crystal; space group; system; method; remark; result
Mn₃Fe₅; Cmmm; -; r2SCAN+DMFT at 600 K with a fixed double counting, paramagnetic; -; "DMFT gap in the paramagnetic phase 0.0 eV; largest unscreened (instantaneous) local moment along one axis within DMFT 2.83 μB; long-time μ_loc (DMFT) 2.17 μB"
FeCo₃Ge; Cmcm; -; PBEsol+DMFT at 600 K with a fixed double counting, paramagnetic; -; "DMFT gap in the paramagnetic phase 0.0 eV; largest unscreened (instantaneous) local moment along one axis within DMFT 2.73 μB; largest screened local moment along one axis from paramagnetic DMFT 2.51 μB"
YFe₂Al; Pmma; -; r2SCAN+DMFT at 600 K with a fixed double counting, paramagnetic; -; "DMFT gap in the paramagnetic phase 0.0 eV; largest unscreened (instantaneous) local moment along one axis within DMFT 2.22 μB; long-time μ_loc (DMFT) 1.58 μB"
Fe₂Ge₃; R-3c; -; r2SCAN+DMFT at 600 K with a fixed double counting, paramagnetic; -; "DMFT gap in the paramagnetic phase 0.0 eV; m*/m_DFT from DMFT 1.40; γ_DMFT per f.u. 3.4 mJ/(mol K²); instantaneous on-site magnetic moment m_inst (DMFT) 1.715 μB; long-time μ_loc (DMFT) 0.21 μB"
AlRu₂O₆; P4₂/mnm; double counting: following, bands: r2scan, kelvin: 600; r2SCAN+DMFT at 600 K, paramagnetic; -; "DMFT gap in the paramagnetic phase 0.0 eV; largest unscreened (instantaneous) local moment along one axis within DMFT 1.89 μB"
Mn₂TiGa; P4/mmm; -; PBEsol+DMFT at 600 K with a fixed double counting, paramagnetic; -; "DMFT gap in the paramagnetic phase 0.0 eV; m*/m_DFT from DMFT 3.66; γ_DMFT per f.u. 82.2 mJ/(mol K²); largest unscreened (instantaneous) local moment along one axis within DMFT 2.54 μB; largest screened local moment along one axis from paramagnetic DMFT 1.73 μB"
Mn2Fe3Al4; P-3m1; -; r2SCAN+DMFT at 600 K with a fixed double counting, paramagnetic; -; "DMFT gap in the paramagnetic phase 0.0 eV; largest unscreened (instantaneous) local moment along one axis within DMFT 2.59 μB; largest screened local moment along one axis from paramagnetic DMFT 1.98 μB"
V₇W; R-3m; -; r2SCAN+DMFT at 600 K with a fixed double counting, paramagnetic; -; "DMFT gap in the paramagnetic phase 0.0 eV; m*/m_DFT from DMFT 1.24; γ_DMFT per f.u. 35.5 mJ/(mol K²); largest unscreened (instantaneous) local moment along one axis within DMFT 1.86 μB; largest screened local moment along one axis from paramagnetic DMFT 0.26 μB"
Ti₃TaIn₂N₂; P3m1; -; PBEsol+DMFT at 600 K with a fixed double counting, paramagnetic; -; "DMFT gap in the paramagnetic phase 0.0 eV; m*/m_DFT from DMFT 1.16; γ_DMFT per f.u. 12.2 mJ/(mol K²); largest unscreened (instantaneous) local moment along one axis within DMFT 1.57 μB; largest screened local moment along one axis from paramagnetic DMFT 0.13 μB"
La₄Ni₃Pb₄; R3; -; PBEsol+DMFT at 600 K with a fixed double counting, paramagnetic; -; "DMFT gap in the paramagnetic phase 0.0 eV; m*/m_DFT from DMFT 1.11; γ_DMFT per f.u. 22.6 mJ/(mol K²); largest unscreened (instantaneous) local moment along one axis within DMFT 1.01 μB; largest screened local moment along one axis from paramagnetic DMFT 0.10 μB"
Sc3FeGe3; C2/m; -; r2SCAN+DMFT at 600 K with a fixed double counting, paramagnetic; -; "DMFT gap in the paramagnetic phase 0.0 eV; m*/m_DFT from DMFT 1.30; γ_DMFT per f.u. 10.5 mJ/(mol K²); largest unscreened (instantaneous) local moment along one axis within DMFT 1.87 μB; largest screened local moment along one axis from paramagnetic DMFT 0.55 μB"
Ti₆PtZn; Pm-3; -; PBEsol+DMFT at 600 K with a fixed double counting, paramagnetic; -; "DMFT gap in the paramagnetic phase 0.0 eV; m*/m_DFT from DMFT 1.24; γ_DMFT per f.u. 33.2 mJ/(mol K²); largest unscreened (instantaneous) local moment along one axis within DMFT 1.67 μB; largest screened local moment along one axis from paramagnetic DMFT 0.25 μB"
Sc3Fe7B2; R-3m; u: 5.6, double counting: fixed, bands: pbesol, kelvin: 600; PBEsol+DMFT at 600 K with U = 5.6 eV and a fixed double counting, paramagnetic; -; "DMFT gap in the paramagnetic phase 0.0 eV; m*/m_DFT from DMFT 2.15; γ_DMFT per f.u. 119.1 mJ/(mol K²); largest screened local moment along one axis from paramagnetic DMFT 0.99 μB; largest unscreened (instantaneous) local moment along one axis within DMFT 2.06 μB"
Mn₃Ga₂Al₂; C2/m; -; PBEsol+DMFT at 600 K with a fixed double counting, paramagnetic; -; "DMFT gap in the paramagnetic phase 0.0 eV; largest unscreened (instantaneous) local moment along one axis within DMFT 3.16 μB; largest screened local moment along one axis from paramagnetic DMFT 2.83 μB"
Zr₂NiAs₂; P6₃/mmc; -; PBEsol+DMFT at 600 K with a fixed double counting, paramagnetic; -; "DMFT gap in the paramagnetic phase 0.0 eV; m*/m_DFT from DMFT 1.03; γ_DMFT per f.u. 1.9 mJ/(mol K²); largest unscreened (instantaneous) local moment along one axis within DMFT 0.95 μB; largest screened local moment along one axis from paramagnetic DMFT 0.00 μB"
BaAg2MnV2O8; P-3; double counting: following, bands: pbesol, kelvin: 600; PBEsol+DMFT at 600 K with no U on the anions, paramagnetic; -; "DMFT gap in the paramagnetic phase 2.3 eV; largest screened local moment along one axis from paramagnetic DMFT 4.71 μB; largest unscreened (instantaneous) local moment along one axis within DMFT 4.74 μB"
FeCoB; Fmmm; -; r2SCAN+DMFT at 600 K with a fixed double counting, paramagnetic; -; "DMFT gap in the paramagnetic phase 0.0 eV; largest unscreened (instantaneous) local moment along one axis within DMFT 1.96 μB; largest screened local moment along one axis from paramagnetic DMFT 0.97 μB"
HfCoSi₃; Cmmm; -; PBEsol+DMFT at 600 K with a fixed double counting, paramagnetic; -; "DMFT gap in the paramagnetic phase 0.0 eV; m*/m_DFT from DMFT 1.10; γ_DMFT per f.u. 3.7 mJ/(mol K²); largest unscreened (instantaneous) local moment along one axis within DMFT 1.28 μB; largest screened local moment along one axis from paramagnetic DMFT 0.00 μB"
RbNiAs; P4/nmm; double counting: fixed, bands: pbesol, kelvin: 600; PBEsol+DMFT at 600 K with a fixed double counting, paramagnetic; -; "DMFT gap in the paramagnetic phase 0.0 eV; m*/m_DFT from DMFT 1.17; γ_DMFT per f.u. 6.9 mJ/(mol K²); long-time μ_loc (DMFT) 0.07 μB; instantaneous on-site magnetic moment m_inst (DMFT) 1.015 μB"
Sc12Co6Al; Im-3; -; PBEsol+DMFT at 600 K with a fixed double counting, paramagnetic; -; "DMFT gap in the paramagnetic phase 0.0 eV; m*/m_DFT from DMFT 1.13; γ_DMFT per f.u. 45.6 mJ/(mol K²); largest unscreened (instantaneous) local moment along one axis within DMFT 1.40 μB; largest screened local moment along one axis from paramagnetic DMFT 0.12 μB"
La₄Pd₃Pb₄; R3; -; PBEsol+DMFT at 600 K with a fixed double counting, paramagnetic; -; "DMFT gap in the paramagnetic phase 0.0 eV; m*/m_DFT from DMFT 1.00; γ_DMFT per f.u. 19.0 mJ/(mol K²); largest unscreened (instantaneous) local moment along one axis within DMFT 0.72 μB; largest screened local moment along one axis from paramagnetic DMFT 0.00 μB"
Ruddlesden-Popper Sr₃Fe₂O₇; -; double counting: following, bands: pbesol, kelvin: 600; PBEsol+DMFT at 600 K, paramagnetic; -; "DMFT gap in the paramagnetic phase 0.0 eV; largest screened local moment along one axis from paramagnetic DMFT 3.75 μB; largest unscreened (instantaneous) local moment along one axis within DMFT 3.911 μB"
CoCu8; I4/mmm; -; PBEsol+DMFT at 600 K with a fixed double counting, paramagnetic; -; "DMFT gap in the paramagnetic phase 0.0 eV; m*/m_DFT from DMFT 2.62; γ_DMFT per f.u. 38.5 mJ/(mol K²); largest unscreened (instantaneous) local moment along one axis within DMFT 1.64 μB; largest screened local moment along one axis from paramagnetic DMFT 1.15 μB"
Hf3TiN; C2/m; -; PBEsol+DMFT at 600 K with a fixed double counting, paramagnetic; -; "DMFT gap in the paramagnetic phase 0.0 eV; m*/m_DFT from DMFT 1.07; γ_DMFT per f.u. 14.5 mJ/(mol K²); largest unscreened (instantaneous) local moment along one axis within DMFT 1.57 μB; largest screened local moment along one axis from paramagnetic DMFT 0.17 μB"
La2RuC4; Ibam; -; PBEsol+DMFT at 600 K with a fixed double counting, paramagnetic; -; "DMFT gap in the paramagnetic phase 0.0 eV; m*/m_DFT from DMFT 1.05; γ_DMFT per f.u. 3.2 mJ/(mol K²); largest unscreened (instantaneous) local moment along one axis within DMFT 1.53 μB; largest screened local moment along one axis from paramagnetic DMFT 0.05 μB"
ZrTiC; C2/m; -; r2SCAN+DMFT at 600 K with a fixed double counting, paramagnetic; -; "DMFT gap in the paramagnetic phase 0.0 eV; m*/m_DFT from DMFT 1.08"
Ti₂TaGe₂; P4/mbm; -; r2SCAN+DMFT at 600 K with a fixed double counting, paramagnetic; -; "DMFT gap in the paramagnetic phase 0.0 eV; m*/m_DFT from DMFT 1.10; γ_DMFT per f.u. 5.2 mJ/(mol K²); largest unscreened (instantaneous) local moment along one axis within DMFT 1.59 μB; largest screened local moment along one axis from paramagnetic DMFT 0.08 μB"
TiMn₂B₄; Immm; -; PBEsol+DMFT at 600 K with a fixed double counting, paramagnetic; -; "DMFT gap in the paramagnetic phase 0.0 eV; largest unscreened (instantaneous) local moment along one axis within DMFT 2.46 μB; largest screened local moment along one axis from paramagnetic DMFT 1.67 μB"
MgNi₆As₄; P-6m2; -; PBEsol+DMFT at 600 K with a fixed double counting, paramagnetic; -; "DMFT gap in the paramagnetic phase 0.0 eV; m*/m_DFT from DMFT 1.30; γ_DMFT per f.u. 16.2 mJ/(mol K²); largest unscreened (instantaneous) local moment along one axis within DMFT 1.00 μB; largest screened local moment along one axis from paramagnetic DMFT 0.06 μB"
ZrTi₂N; Cmmm; -; r2SCAN+DMFT at 600 K with a fixed double counting, paramagnetic; -; "DMFT gap in the paramagnetic phase 0.0 eV; m*/m_DFT from DMFT 1.09; γ_DMFT per f.u. 3.6 mJ/(mol K²); instantaneous on-site magnetic moment m_inst (DMFT) 1.544 μB; long-time μ_loc (DMFT) 0.08 μB"
MgTi4Co5; P4/mmm; -; PBEsol+DMFT at 600 K with a fixed double counting, paramagnetic; -; "DMFT gap in the paramagnetic phase 0.0 eV; m*/m_DFT from DMFT 1.60; γ_DMFT per f.u. 42.2 mJ/(mol K²); largest unscreened (instantaneous) local moment along one axis within DMFT 1.62 μB; largest screened local moment along one axis from paramagnetic DMFT 0.48 μB"
Dy₆Mn₂₃; Fm-3m; u: 5.2, j: 0.71, double counting: fixed, bands: pbesol, kelvin: 562; PBEsol+DMFT at 562 K with U = 5.2 eV, J = 0.71 eV and a fixed double counting, paramagnetic; "4f levels left out; 4f moments left out"; "DMFT gap in the paramagnetic phase 0.0 eV; largest screened local moment along one axis from paramagnetic DMFT 3.31 μB; largest unscreened (instantaneous) local moment along one axis within DMFT 3.54 μB"